First-principles data

BaGaAsO (P63mc), at 300 K by r2SCAN -> median heat-carrier speed in the most thermally conductive direction 1.4 km/s, κ-weighted median phonon lifetime for transport along the most conductive direction 12 ps